{"compound": "monoclinic Au3 In1 Sn1", "space_group": "P21/m", "method": "r²SCAN", "mean atoms-in-molecules (AIM) basin volume for Au [Å³]": 22.6, "mean atoms-in-molecules (AIM) basin volume for In [Å³]": 18.7, "mean atoms-in-molecules (AIM) basin volume for Sn [Å³]": 20.3}
{"compound": "La4Cu3O4Se4", "space_group": "I-42m", "method": "r²SCAN", "mean atoms-in-molecules (AIM) basin volume for La [Å³]": 19.5, "mean atoms-in-molecules (AIM) basin volume for Cu [Å³]": 13.9, "mean atoms-in-molecules (AIM) basin volume for O [Å³]": 13.1, "mean atoms-in-molecules (AIM) basin volume for Se [Å³]": 28.7}
{"compound": "cubic Ba1 S3 Ta1", "space_group": "Pm-3m", "method": "r²SCAN", "mean atoms-in-molecules (AIM) basin volume for Ba [Å³]": 26.0, "mean atoms-in-molecules (AIM) basin volume for Ta [Å³]": 12.3, "mean atoms-in-molecules (AIM) basin volume for S [Å³]": 25.5}
{"compound": "triclinic B12 Fe1 H12", "space_group": "P-1", "method": "r2SCAN+rVV10", "mean atoms-in-molecules (AIM) basin volume for Fe [Å³]": 11.5, "mean atoms-in-molecules (AIM) basin volume for B [Å³]": 6.6, "mean atoms-in-molecules (AIM) basin volume for H [Å³]": 10.4}
{"compound": "schmitterite (UTeO5)", "method": "r2SCAN+rVV10", "mean atoms-in-molecules (AIM) basin volume for U [Å³]": 14.4, "mean atoms-in-molecules (AIM) basin volume for Te [Å³]": 17.6, "mean atoms-in-molecules (AIM) basin volume for O [Å³]": 14.4}
{"compound": "trigonal Ba3 O9 Sc1 Ti2", "space_group": "P-3m1", "method": "r²SCAN", "mean atoms-in-molecules (AIM) basin volume for Ba [Å³]": 21.1, "mean atoms-in-molecules (AIM) basin volume for Sc [Å³]": 8.2, "mean atoms-in-molecules (AIM) basin volume for Ti [Å³]": 6.9, "mean atoms-in-molecules (AIM) basin volume for O [Å³]": 12.8}
{"compound": "triclinic K2 Mg1 O12 Pu3", "space_group": "P-1", "method": "r2SCAN+U", "mean atoms-in-molecules (AIM) basin volume for K [Å³]": 23.1, "mean atoms-in-molecules (AIM) basin volume for Mg [Å³]": 4.6, "mean atoms-in-molecules (AIM) basin volume for Pu [Å³]": 13.5, "mean atoms-in-molecules (AIM) basin volume for O [Å³]": 16.5}
{"compound": "tetragonal Ag1 Al4 Ge3 La2", "space_group": "P-4m2", "method": "r²SCAN", "mean atoms-in-molecules (AIM) basin volume for La [Å³]": 23.6, "mean atoms-in-molecules (AIM) basin volume for Ag [Å³]": 24.1, "mean atoms-in-molecules (AIM) basin volume for Al [Å³]": 12.3, "mean atoms-in-molecules (AIM) basin volume for Ge [Å³]": 29.0}